Relaxed structures from a DFT study of these cases:
- an N vacancy with added 2 H near the interface of Al2O3 on GaN(0001)
- an N vacancy near the interface of Al2O3 on GaN(0001)

They can include metastable forms and reference structures, such as a clean host or a free molecule. Learned potentials proposed many of the starting structures, and made any amorphous part.

A periodic cell (Al52Ga75H6N74O79, charge +5), relaxed in r2SCAN:
286
Lattice="11.4785 0 0 -0.4415 11.47 0 -0.3313 -0.3754 23.6772" pbc="T T T"
N 10.922 4.8 0.024
N 0.798 10.123 0.023
N 8.752 2.491 0.051
N 2.544 3.996 0.069
N 6.541 0.231 0.205
N 0.327 1.704 0.168
N 4.68 6.31 0.15
N 1.647 7.082 0.234
N 6.96 8.594 0.165
N 3.895 9.409 0.182
N 10.067 7.883 0.304
N 9.16 10.873 0.274
Ga 5.097 1.463 0.673
Ga 2.141 2.198 0.725
Ga 10.516 3.009 0.786
Ga 7.251 3.354 0.848
Ga 4.279 4.514 0.78
Ga 1.279 5.244 0.782
Ga 3.394 7.644 0.829
Ga 5.627 9.919 0.843
Ga 2.53 10.657 0.767
Ga 10.972 11.356 0.804
Ga 8.322 0.668 0.875
Ga 0.387 8.445 0.866
Ga 8.686 9.098 0.939
Ga 10.025 6.154 0.985
Ga 6.202 7.08 0.951
N 5.184 1.487 2.632
N 2.107 2.225 2.67
N 10.502 2.998 2.705
N 7.394 3.745 2.672
N 4.301 4.519 2.708
N 1.213 5.287 2.709
N 3.427 7.593 2.749
N 2.539 10.651 2.71
N 10.95 11.398 2.732
N 8.288 0.724 2.768
N 9.628 6.043 2.784
N 6.507 6.823 2.764
N 0.351 8.361 2.776
N 8.719 9.117 2.83
N 5.645 9.891 2.758
Ga 6.501 0.222 3.395
Ga 3.422 0.961 3.368
Ga 0.36 1.708 3.385
Ga 8.76 2.488 3.422
Ga 5.595 3.241 3.389
Ga 2.532 3.993 3.382
Ga 10.969 4.739 3.449
Ga 7.837 5.535 3.371
Ga 4.709 6.291 3.423
Ga 1.663 7.069 3.421
Ga 3.859 9.39 3.405
Ga 0.798 10.149 3.436
Ga 9.191 10.916 3.436
Ga 10.068 7.874 3.466
Ga 6.958 8.641 3.471
N 6.513 0.211 5.316
N 3.427 0.964 5.303
N 0.345 1.717 5.317
N 8.741 2.495 5.333
N 5.64 3.25 5.301
N 2.536 4.009 5.315
N 7.846 5.54 5.286
N 4.75 6.313 5.329
N 1.66 7.062 5.342
N 3.863 9.381 5.329
N 10.945 4.768 5.355
N 10.062 7.835 5.367
N 6.961 8.617 5.37
N 0.783 10.132 5.355
N 9.181 10.909 5.354
Ga 11.391 -0.059 6.02
Ga 8.282 0.701 5.993
Ga 5.182 1.468 5.982
Ga 2.102 2.225 5.994
Ga 10.514 2.98 6.015
Ga 7.406 3.763 5.973
Ga 4.304 4.521 5.962
Ga 1.23 5.286 6.022
Ga 9.61 6.046 5.99
Ga 6.526 6.819 5.973
Ga 3.422 7.598 5.984
Ga 0.353 8.348 6.022
Ga 8.744 9.124 6.015
Ga 5.622 9.9 5.994
Ga 2.543 10.656 6.001
N 8.285 0.691 7.923
N 5.175 1.474 7.911
N 2.096 2.223 7.938
N 10.518 2.974 7.948
N 7.412 3.762 7.898
N 4.312 4.531 7.883
N 9.607 6.042 7.914
N 6.539 6.834 7.891
N 3.423 7.598 7.909
N 8.764 9.117 7.936
N 5.627 9.905 7.92
N 2.534 10.654 7.934
N -0.076 -0.071 7.954
N 1.22 5.282 7.966
N 0.351 8.336 7.951
Ga 8.735 2.473 8.549
Ga 5.636 3.259 8.52
Ga 4.766 6.326 8.501
Ga 6.976 8.636 8.526
Ga 6.509 0.221 8.58
Ga 3.419 0.955 8.595
Ga 0.349 1.69 8.639
Ga 2.57 3.999 8.56
Ga 10.906 4.774 8.592
Ga 7.843 5.552 8.559
Ga 1.677 7.077 8.598
Ga 10.067 7.811 8.594
Ga 3.859 9.384 8.564
Ga 0.789 10.11 8.628
Ga 9.194 10.907 8.594
N 5.637 3.275 10.447
N 4.779 6.345 10.412
N 6.991 8.678 10.445
N 6.48 0.26 10.529
N 8.74 2.47 10.473
N 2.603 3.995 10.515
N 7.818 5.555 10.499
N 10.073 7.781 10.532
N 3.85 9.39 10.497
N 9.215 10.917 10.528
N 3.396 0.956 10.554
N 0.345 1.662 10.627
N 10.881 4.771 10.553
N 1.696 7.048 10.567
N 0.802 10.054 10.581
Ga 7.411 3.75 11.031
Ga 1.225 5.238 11.014
Ga 5.146 1.541 11.131
Ga 10.473 2.958 11.123
Ga 4.38 4.589 11.07
Ga 6.515 6.879 11.059
Ga 3.484 7.599 11.104
Ga 8.773 9.135 11.075
Ga 5.637 9.919 11.066
Ga 8.283 0.692 11.184
Ga 2.102 2.242 11.184
Ga 0.341 8.27 11.239
Ga 2.539 10.632 11.207
Ga -0.074 -0.171 11.3
Ga 9.536 6.049 11.255
H 8.302 0.655 12.716
O 6.582 7.368 12.825
O 4.764 2.064 12.946
O 7.367 3.411 12.862
O 4.798 4.819 12.91
O 1.162 5.016 12.85
O 3.839 7.478 12.912
O 9.064 9.008 12.901
O 5.355 9.915 12.883
O 10.437 3.012 13.048
O 1.893 2.429 13.104
O 9.003 6.155 13.084
O 0.25 7.923 13.143
O -0.241 10.761 13.1
O 2.595 10.905 13.094
Al 8.142 7.701 13.628
Al 5.715 3.434 13.712
Al 0.563 3.545 13.758
Al 5.304 8.298 13.799
Al 8.789 2.898 13.854
Al 3.981 6.042 13.946
Al 0.868 6.428 13.882
Al 4.189 10.739 13.935
Al 10.566 9.241 14.016
Al 3.352 2.17 14.081
Al 1.13 11.221 14.31
O 8.66 1.331 14.725
O -0.335 5.514 14.777
Al 9.357 5.76 14.832
O 2.398 6.184 14.829
O 5.512 0.441 14.926
O 4.117 3.568 14.945
O 6.951 8.59 14.861
O 9.581 7.664 15.045
O 4.227 9.32 14.982
O 5.092 6.799 15.061
O 3.043 0.795 15.2
O 0.377 0.858 15.15
O 6.683 2.967 15.191
O 9.06 4.013 15.166
O 0.759 9.716 15.249
O 9.458 10.224 15.223
Al 10.114 0.477 15.349
Al 7.018 1.145 15.524
O 0.813 3.411 15.522
O 7.563 5.917 15.641
Al 7.964 9.607 15.925
Al 6.506 7.274 16.104
Al 7.525 4.197 16.23
Al 4.492 0.791 16.439
Al -0.107 4.793 16.434
O 7.248 11.072 16.521
Al 0.451 1.974 16.593
Al 2.352 6.362 16.591
Al 4.338 3.907 16.65
Al 4.023 9.051 16.659
O 10.241 1.317 16.897
O 9.791 5.796 16.926
Al 9.63 7.57 16.878
O 2.508 8.115 16.903
Al 1.006 9.165 16.876
O 6.118 1.401 17.141
O 7.998 8.253 17.099
O 5.921 4.495 17.239
O 0.802 6.044 17.211
O 3.826 2.336 17.275
O 5.321 7.993 17.363
O 10.835 8.761 17.406
O 3.934 10.697 17.407
O 3.338 5.165 17.487
O -0.268 3.46 17.69
O 8.479 3.789 17.781
Al 7.121 0.342 18.027
O 1.395 1.334 18.06
Al 9.559 2.432 18.063
Al 9.157 5.356 18.546
O 1.587 9.845 18.482
Al 2.883 2.127 18.679
O 8.43 1.159 18.809
Al 5.903 4.654 18.973
O 9.724 7.147 19.055
Al 5.084 7.665 19.073
Al 10.242 9.192 19.053
Al 1.457 -0.101 19.204
O 5.867 10.757 19.208
O -0.673 10.931 19.228
O 2.098 3.596 19.34
Al 4.038 10.641 19.28
Al 0.237 3.393 19.443
Al 2.956 5.246 19.357
O 3.758 8.793 19.445
O 8.668 10.046 19.377
O 3.292 0.587 19.541
O 7.514 5.307 19.489
O 4.718 5.994 19.544
Al 9.823 0.398 19.629
O 10.498 2.111 19.636
O 1.74 6.595 19.574
Al 1.96 8.413 19.64
O 10.592 4.868 19.739
O 5.083 3.415 19.85
Al -0.131 6.653 19.765
Al 7.076 9.67 19.847
O 6.512 8.049 19.991
O 0.129 8.487 20.047
O 1.502 -0.283 21.125
Al 7.671 5.397 21.176
O 3.13 5.035 21.303
O 3.941 10.663 21.297
O 9.336 0.522 21.41
O 6.648 1.772 21.404
Al 5.16 2.612 21.388
O 0.578 3.561 21.351
O 2.031 8.662 21.475
Al 3.086 0.412 21.65
O 3.406 2.199 21.552
O 10.911 6.41 21.595
O 7.211 9.768 21.641
O 8.816 4.051 21.726
Al 10.73 4.637 21.741
Al 0.467 9.574 21.735
O 8.071 6.947 21.823
O 4.821 7.705 21.784
O 10.054 9.245 21.75
Al 8.25 1.819 21.875
Al 2.28 3.582 21.859
Al 4.444 5.984 21.931
Al 6.609 8.109 21.908
O 6.101 5.08 21.962
Al 3.644 9.056 21.993
Al 8.77 10.398 22.134
Al 9.714 7.55 22.151
H 8.796 3.955 22.702
H 5.973 4.376 22.664
H -0.015 1.309 22.823
H 6.239 -0.189 22.861
H 1.305 6.763 22.891
N 3.066 0.529 23.639
N 5.286 2.975 23.565

A periodic cell (Al52Ga75H6N74O79, charge +5), relaxed in r2SCAN:
286
Lattice="11.4785 0 0 -0.4415 11.47 0 -0.3313 -0.3754 23.6772" pbc="T T T"
N 2.584 3.989 0.005
N 11.008 4.785 0.018
N 0.811 10.131 0.018
N 6.576 0.215 0.207
N 0.35 1.705 0.164
N 8.75 2.511 0.241
N 4.748 6.288 0.191
N 1.691 7.08 0.226
N 6.992 8.599 0.15
N 3.919 9.392 0.186
N 9.188 10.89 0.222
N 10.101 7.867 0.262
Ga 5.132 1.451 0.687
Ga 2.17 2.205 0.694
Ga 2.553 10.659 0.747
Ga 10.57 3.031 0.788
Ga 4.312 4.483 0.763
Ga 1.328 5.233 0.759
Ga 3.437 7.626 0.838
Ga 0.414 8.437 0.843
Ga 5.655 9.908 0.84
Ga 10.987 11.365 0.795
Ga 8.346 0.65 0.893
Ga 7.225 3.414 0.907
Ga 10.065 6.132 0.944
Ga 8.73 9.106 0.898
Ga 6.267 7.075 0.959
N 5.207 1.477 2.654
N 2.129 2.227 2.657
N 10.524 3.003 2.714
N 7.403 3.761 2.729
N 4.321 4.513 2.706
N 1.244 5.288 2.701
N 2.558 10.654 2.702
N 10.966 11.401 2.73
N 8.308 0.714 2.79
N 9.652 6.044 2.759
N 6.536 6.832 2.781
N 3.451 7.593 2.759
N 0.373 8.363 2.763
N 8.745 9.122 2.806
N 5.665 9.891 2.762
Ga 6.52 0.219 3.411
Ga 3.44 0.962 3.367
Ga 0.382 1.712 3.38
Ga 8.781 2.488 3.428
Ga 5.604 3.237 3.41
Ga 2.553 3.994 3.378
Ga 10.994 4.748 3.439
Ga 7.867 5.547 3.386
Ga 4.733 6.288 3.421
Ga 1.683 7.07 3.416
Ga 10.089 7.874 3.447
Ga 3.878 9.394 3.404
Ga 0.816 10.151 3.426
Ga 9.213 10.913 3.442
Ga 6.986 8.65 3.471
N 6.526 0.218 5.339
N 3.438 0.969 5.314
N 0.358 1.722 5.323
N 8.754 2.501 5.346
N 5.647 3.254 5.325
N 2.547 4.016 5.32
N 7.864 5.554 5.304
N 4.762 6.321 5.337
N 1.671 7.075 5.348
N 3.876 9.394 5.338
N 10.958 4.78 5.354
N 10.074 7.846 5.362
N 6.976 8.632 5.378
N 0.795 10.141 5.356
N 9.196 10.915 5.367
Ga -0.075 -0.052 6.029
Ga 8.296 0.708 6.005
Ga 5.191 1.473 5.999
Ga 2.113 2.232 5.998
Ga 10.528 2.99 6.013
Ga 7.417 3.772 5.977
Ga 4.313 4.531 5.969
Ga 1.242 5.296 6.02
Ga 9.627 6.059 5.994
Ga 6.538 6.832 5.978
Ga 3.434 7.61 5.988
Ga 0.362 8.362 6.024
Ga 8.758 9.132 6.024
Ga 5.632 9.91 6.009
Ga 2.551 10.664 6.01
N 8.292 0.706 7.944
N 5.178 1.485 7.938
N 2.099 2.234 7.95
N 7.415 3.776 7.907
N 4.315 4.547 7.894
N 9.614 6.06 7.924
N 6.542 6.851 7.904
N 3.428 7.622 7.925
N 5.626 9.924 7.947
N -0.074 -0.06 7.977
N 10.525 2.99 7.953
N 1.225 5.299 7.973
N 0.352 8.361 7.967
N 8.767 9.133 7.954
N 2.531 10.669 7.955
Ga 5.64 3.277 8.532
Ga 4.766 6.341 8.507
Ga 6.977 8.653 8.538
Ga 6.518 0.239 8.604
Ga 3.418 0.968 8.612
Ga 0.35 1.706 8.648
Ga 8.742 2.495 8.555
Ga 2.573 4.011 8.563
Ga 10.911 4.788 8.595
Ga 7.847 5.565 8.561
Ga 1.678 7.098 8.599
Ga 10.069 7.828 8.607
Ga 3.856 9.408 8.59
Ga 9.194 10.922 8.616
Ga 0.791 10.129 8.66
N 4.768 6.364 10.423
N 8.744 2.505 10.482
N 5.632 3.299 10.464
N 2.598 4.007 10.52
N 7.814 5.569 10.505
N 6.981 8.701 10.463
N 3.834 9.434 10.546
N 6.492 0.288 10.574
N 3.388 0.977 10.583
N 0.338 1.678 10.642
N 10.883 4.789 10.563
N 1.689 7.079 10.575
N 10.066 7.801 10.552
N 0.794 10.085 10.645
N 9.201 10.937 10.568
Ga 1.228 5.263 11.002
Ga 5.139 1.568 11.148
Ga 10.476 2.981 11.147
Ga 7.406 3.769 11.057
Ga 4.366 4.607 11.083
Ga 6.51 6.893 11.054
Ga 3.477 7.622 11.111
Ga 8.761 9.147 11.102
Ga 5.635 9.944 11.091
Ga 8.293 0.74 11.202
Ga 2.089 2.265 11.207
Ga -0.094 -0.136 11.34
Ga 9.532 6.057 11.258
Ga 0.331 8.287 11.263
Ga 2.522 10.685 11.27
H 8.396 0.835 12.751
O 1.205 5.054 12.837
O 6.574 7.358 12.822
O 7.34 3.389 12.885
O 4.735 4.816 12.941
O 3.829 7.507 12.919
O 9.037 9.002 12.935
O 5.352 9.947 12.922
O 4.725 2.076 12.955
O 1.855 2.414 13.13
O 10.444 2.998 13.075
O 9.005 6.132 13.089
O 0.229 7.955 13.182
O -0.316 10.826 13.176
O 2.55 11.086 13.256
Al 8.135 7.66 13.644
Al 5.669 3.436 13.726
Al 0.565 3.619 13.779
Al 5.309 8.281 13.812
Al 8.774 2.796 13.855
Al 0.835 6.438 13.884
Al 3.93 6.066 13.95
Al 4.162 10.706 13.971
Al 3.318 2.145 14.115
Al 10.504 9.241 14.065
Al 1.413 -0.16 14.389
O -0.34 5.375 14.711
Al 9.339 5.692 14.84
O 2.354 6.24 14.838
O 8.601 1.314 14.916
O 6.931 8.544 14.858
O 5.211 0.536 15.006
O 4.091 3.513 14.997
O 4.226 9.299 15.001
O 5.067 6.779 15.058
O 9.611 7.612 15.054
O 6.614 2.919 15.19
O 9.02 3.941 15.15
O 0.731 9.809 15.317
O 9.386 10.185 15.305
O 0.198 0.923 15.379
O 2.678 1.074 15.519
O 1.071 3.482 15.51
Al 10.002 0.421 15.614
Al 6.854 1.134 15.563
O 7.529 5.863 15.581
Al 7.884 9.547 15.971
Al 6.486 7.216 16.104
Al 7.468 4.159 16.19
Al -0.069 4.74 16.397
Al 1.119 1.972 16.522
O 7.013 10.976 16.49
Al 4.314 0.866 16.603
Al 2.304 6.393 16.603
Al 4.25 3.906 16.695
Al 4.007 9.043 16.679
O 9.772 5.709 16.864
Al 9.64 7.507 16.903
O 2.469 8.141 16.916
Al 1.003 9.222 16.928
O 7.963 8.135 17.068
O 5.994 1.4 17.195
O 5.878 4.464 17.218
O 0.745 6.039 17.19
O 9.872 0.836 17.332
O 5.302 7.975 17.351
O 10.848 8.728 17.391
O 3.883 10.69 17.42
O 3.703 2.396 17.491
O -0.275 3.299 17.504
O 3.281 5.197 17.471
O 8.427 3.714 17.719
Al 9.637 2.493 17.832
Al 6.905 0.214 18.014
O 1.184 1.515 18.36
Al 9.188 5.29 18.527
O 1.618 9.912 18.529
O 8.073 0.995 19.026
Al 5.926 4.631 18.952
O 9.743 7.081 18.972
Al 9.78 0.202 19.094
Al 5.09 7.622 19.063
Al 10.285 9.115 19.052
O 8.65 9.936 19.064
O 5.791 10.57 19.19
Al 1.477 -0.015 19.28
Al 3.561 2.373 19.284
Al 0.336 3.142 19.325
Al 3.979 10.549 19.316
O -0.629 10.842 19.279
O 7.552 5.244 19.448
Al 2.966 5.303 19.368
O 3.737 8.716 19.441
O 2.23 3.635 19.477
O 4.735 5.934 19.451
O 1.761 6.599 19.529
O 3.385 0.587 19.565
O 10.098 2.226 19.572
O 10.724 4.789 19.574
Al -0.096 6.562 19.687
Al 1.944 8.401 19.653
O 5.108 3.269 19.766
Al 7.122 9.584 19.772
O 6.534 7.974 19.96
O 0.145 8.405 20.002
Al 8.477 1.797 20.525
O 1.565 -0.238 21.152
O 9.394 0.442 21.173
Al 7.609 5.343 21.168
O 0.555 3.392 21.289
O 3.154 5.1 21.328
O 3.967 10.605 21.304
O 3.547 2.268 21.428
O 7.094 2.302 21.408
O 10.913 6.342 21.512
O 2.021 8.671 21.477
O 7.298 9.717 21.549
Al 5.498 3.017 21.602
O 8.943 4.2 21.64
Al 3.19 0.444 21.651
Al 10.764 4.567 21.702
O 10.069 9.216 21.688
Al 0.476 9.612 21.74
Al 2.297 3.592 21.752
O 6.014 4.879 21.751
O 8.056 6.901 21.814
O 4.85 7.658 21.777
Al 6.64 8.087 21.882
Al 4.541 5.915 21.995
Al 3.654 9.002 22
Al 9.727 7.5 22.098
Al 8.817 10.452 22.061
H 8.687 3.692 22.427
H -0.006 1.32 22.818
H 6.29 -0.216 22.864
H 8.185 1.996 22.927
H 1.362 6.76 22.882
N 3.108 0.537 23.621
N 5.299 2.876 23.625

A periodic cell (Al52Ga75H6N74O79, charge +5), relaxed in r2SCAN:
286
Lattice="11.4785 0 0 -0.4415 11.47 0 -0.3313 -0.3754 23.6772" pbc="T T T"
N 2.543 3.997 0.022
N 6.995 8.565 0.127
N 3.899 9.366 0.143
N 0.815 10.156 0.082
N 6.558 0.191 0.201
N 0.324 1.724 0.192
N 4.744 6.264 0.177
N 1.662 7.069 0.238
N 10.09 7.887 0.247
N 9.203 10.886 0.192
N 8.718 2.484 0.29
N 10.938 4.794 0.363
Ga 5.135 1.444 0.71
Ga 2.153 2.205 0.715
Ga 4.296 4.472 0.777
Ga 1.332 5.245 0.842
Ga 3.428 7.609 0.815
Ga 5.644 9.878 0.801
Ga 2.577 10.658 0.768
Ga 10.97 11.382 0.828
Ga 8.328 0.634 0.863
Ga 10.495 2.981 0.862
Ga 7.213 3.417 0.926
Ga 0.399 8.439 0.856
Ga 8.719 9.118 0.875
Ga 6.262 7.055 0.952
Ga 9.977 6.236 1.075
N 5.199 1.471 2.673
N 2.116 2.225 2.677
N 4.302 4.509 2.721
N 3.434 7.588 2.746
N 5.652 9.879 2.736
N 2.557 10.65 2.714
N 8.295 0.705 2.777
N 10.504 2.992 2.776
N 7.39 3.765 2.753
N 1.239 5.288 2.764
N 6.518 6.828 2.782
N 0.355 8.36 2.776
N 8.732 9.126 2.795
N 10.954 11.404 2.754
N 9.62 6.071 2.865
Ga 6.511 0.204 3.402
Ga 3.433 0.959 3.38
Ga 0.371 1.711 3.412
Ga 8.752 2.475 3.449
Ga 5.592 3.234 3.421
Ga 2.546 3.987 3.41
Ga 7.832 5.546 3.426
Ga 4.715 6.287 3.422
Ga 1.674 7.077 3.437
Ga 3.875 9.383 3.401
Ga 0.81 10.151 3.433
Ga 9.192 10.915 3.446
Ga 10.976 4.747 3.476
Ga 10.071 7.905 3.494
Ga 6.973 8.648 3.461
N 6.514 0.211 5.335
N 3.427 0.968 5.324
N 0.349 1.721 5.348
N 5.633 3.252 5.336
N 2.537 4.013 5.346
N 7.841 5.554 5.337
N 4.747 6.321 5.339
N 3.867 9.389 5.337
N 8.734 2.497 5.365
N 10.943 4.781 5.386
N 1.659 7.08 5.365
N 10.061 7.858 5.396
N 6.963 8.631 5.374
N 0.785 10.142 5.361
N 9.181 10.916 5.372
Ga 11.391 -0.055 6.035
Ga 8.279 0.705 6.012
Ga 5.183 1.468 6.002
Ga 2.105 2.228 6.014
Ga 10.511 2.988 6.026
Ga 7.4 3.769 5.994
Ga 4.304 4.532 5.979
Ga 1.23 5.298 6.034
Ga 9.609 6.063 6.009
Ga 6.519 6.837 5.987
Ga 3.424 7.611 5.995
Ga 0.353 8.368 6.04
Ga 8.737 9.139 6.037
Ga 5.621 9.908 6.01
Ga 2.543 10.661 6.012
N 5.171 1.483 7.942
N 7.402 3.777 7.921
N 4.307 4.549 7.902
N 9.6 6.064 7.937
N 6.526 6.856 7.911
N 3.417 7.623 7.93
N 5.613 9.926 7.948
N -0.087 -0.061 7.98
N 8.278 0.707 7.95
N 2.092 2.233 7.96
N 10.513 2.991 7.964
N 1.215 5.302 7.984
N 0.341 8.364 7.976
N 8.749 9.137 7.964
N 2.522 10.667 7.956
Ga 5.627 3.275 8.539
Ga 4.753 6.343 8.514
Ga 6.96 8.654 8.544
Ga 6.508 0.238 8.612
Ga 3.412 0.966 8.612
Ga 0.34 1.706 8.646
Ga 8.729 2.495 8.559
Ga 2.564 4.013 8.563
Ga 10.899 4.792 8.598
Ga 7.831 5.568 8.566
Ga 1.668 7.103 8.602
Ga 10.056 7.833 8.609
Ga 3.845 9.408 8.595
Ga 9.181 10.926 8.618
Ga 0.782 10.132 8.661
N 4.753 6.366 10.428
N 8.734 2.509 10.483
N 5.62 3.297 10.469
N 2.589 4.01 10.515
N 7.798 5.572 10.508
N 6.964 8.7 10.467
N 3.824 9.432 10.549
N 6.487 0.287 10.585
N 3.385 0.975 10.579
N 0.33 1.68 10.635
N 10.874 4.797 10.566
N 1.675 7.087 10.574
N 10.053 7.809 10.551
N 0.787 10.091 10.639
N 9.188 10.943 10.566
Ga 1.222 5.27 10.989
Ga 10.47 2.985 11.134
Ga 7.395 3.772 11.056
Ga 4.355 4.608 11.082
Ga 6.494 6.893 11.061
Ga 3.462 7.622 11.117
Ga 8.745 9.152 11.089
Ga 5.622 9.943 11.099
Ga 8.288 0.746 11.207
Ga 5.132 1.566 11.153
Ga 2.085 2.263 11.188
Ga -0.105 -0.134 11.328
Ga 9.518 6.066 11.253
Ga 0.318 8.296 11.257
Ga 2.515 10.685 11.27
H 8.418 0.861 12.758
O 1.235 5.075 12.826
O 6.538 7.36 12.828
O 7.333 3.375 12.879
O 4.734 4.814 12.936
O 3.785 7.49 12.931
O 8.998 9.019 12.919
O 5.319 9.943 12.926
O 4.725 2.057 12.966
O 1.86 2.42 13.103
O 10.455 3.007 13.058
O 8.978 6.154 13.072
O 0.209 7.967 13.176
O -0.325 10.815 13.152
O 2.544 11.091 13.245
Al 8.1 7.681 13.639
Al 5.667 3.428 13.717
Al 0.582 3.627 13.732
Al 8.784 2.783 13.834
Al 5.266 8.28 13.816
Al 0.844 6.46 13.865
Al 3.909 6.044 13.961
Al 10.463 9.255 14.04
Al 4.148 10.717 13.982
Al 3.309 2.159 14.108
Al 1.405 -0.159 14.355
O -0.333 5.411 14.688
Al 9.333 5.716 14.812
O 6.884 8.578 14.849
O 8.614 1.336 14.945
O 2.328 6.239 14.869
O 5.236 0.518 15.035
O 4.084 3.533 14.975
O 9.554 7.638 15.022
O 4.183 9.304 15.009
O 9.004 3.968 15.091
O 5.039 6.783 15.06
O 6.599 2.916 15.19
O 0.183 0.928 15.322
O 0.748 9.833 15.303
O 9.359 10.199 15.276
O 2.676 1.084 15.494
O 1.091 3.505 15.454
Al 10.001 0.42 15.649
Al 6.871 1.14 15.595
O 7.508 5.883 15.597
Al 7.845 9.591 15.954
Al 6.455 7.24 16.102
Al 7.475 4.159 16.158
Al -0.11 4.692 16.337
Al 1.119 1.959 16.44
Al 4.359 0.843 16.624
Al 2.316 6.385 16.63
O 7.06 11.033 16.551
Al 4.286 3.887 16.673
Al 3.979 9.044 16.69
O 9.782 5.712 16.755
Al 9.558 7.539 16.865
O 2.431 8.135 16.918
Al 0.986 9.258 16.913
O 7.898 8.185 17.048
O 6.034 1.412 17.23
O 5.901 4.446 17.215
O 0.71 6.008 17.246
O 10.815 8.758 17.31
O 9.926 0.78 17.375
O -0.231 3.2 17.407
O 3.297 5.166 17.432
O 5.256 7.966 17.36
O 3.753 2.371 17.463
O 3.905 10.679 17.455
O 8.481 3.717 17.663
Al 9.631 2.433 17.902
Al 7.044 0.341 18.099
O 1.268 1.425 18.276
Al 9.107 5.319 18.41
O 1.624 9.893 18.522
O 9.675 7.072 18.752
Al 0.078 6.509 18.939
Al 5.96 4.607 18.95
Al 10.297 9.097 19.02
O 8.203 1.266 19.051
Al 0.541 2.927 19.148
Al 5.087 7.606 19.077
O 8.679 9.993 19.086
Al 9.864 0.262 19.231
O 5.882 10.674 19.242
Al 1.532 -0.055 19.292
Al 3.642 2.344 19.255
O 10.762 4.856 19.272
O 2.301 3.579 19.37
Al 3.052 5.243 19.353
O 7.558 5.231 19.434
O 4.777 5.905 19.439
O 1.917 6.57 19.394
Al 4.063 10.567 19.351
O -0.575 10.796 19.359
O 3.762 8.735 19.501
O 3.427 0.578 19.583
O 10.356 2.183 19.553
Al 1.937 8.369 19.631
O 0.149 8.145 19.725
O 5.142 3.243 19.76
Al 7.157 9.58 19.772
O 6.548 7.979 19.93
Al 8.534 1.996 20.696
Al 10.656 4.43 20.982
O 1.595 -0.193 21.191
O 9.42 0.464 21.162
O 0.598 3.397 21.156
Al 7.726 5.118 21.18
O 8.987 3.814 21.283
O 3.19 5.052 21.298
O 3.98 10.595 21.328
O 1.947 8.695 21.439
O 6.977 2.077 21.481
O 3.556 2.276 21.457
O 7.399 9.623 21.545
Al 5.487 2.953 21.631
O 10.186 9.144 21.642
Al 3.228 0.457 21.682
O 10.758 6.011 21.68
Al 2.28 3.596 21.777
O 6.06 4.79 21.75
O 8.07 6.757 21.799
O 4.863 7.607 21.752
Al 6.689 7.996 21.845
Al 3.64 8.958 21.941
Al 0.509 9.709 21.865
Al 4.592 5.853 21.977
Al 8.889 10.422 22.021
Al 9.769 7.366 22.059
H -0.054 1.349 22.847
H 6.267 -0.193 22.856
H 1.293 6.689 22.893
H 8.176 2.096 22.964
H 10.594 4.677 23.06
N 3.106 0.541 23.647
N 5.275 2.868 23.669
